Computed values

HSE gives the (101) surface of Hf3RhCu2 (P4/mmm) (9.2 Å film) a calculated energy gap of 0.00 eV.
DFT-LDA predicts that GaPtZr$_4$ (P4/mcc) has a calculated energy gap of 0.00 eV.
r2SCAN+D3(BJ)-ATM predicts that the (100) surface of CdZn2STe2 (I-4m2) (8.4 Å film) has a calculated energy gap of 1.60 eV.
r2SCAN+SOC gives Zr$_4$Hf$_2$Si$_3$ (Amm2) a calculated energy gap of 0.00 eV.
When SnTe (Fm-3m) is measured, the band gap is 0.18 eV (NaCl type, at L). HSE gives rock-salt tin monotelluride a calculated energy gap of 0.41 eV.
r²SCAN gives TiHfS$_2$ (Imm2) a calculated energy gap of 0.00 eV.
HSE gives the (001) surface of Co8In (I4/mmm) (3.6 Å film) a calculated energy gap of 0.00 eV.
HSE06@PBE gives the (001) facet of Hf$_2$MgO$_5$ (Cmcm) (film 15.5 angstroms in thickness) a calculated energy gap of 5.20 eV.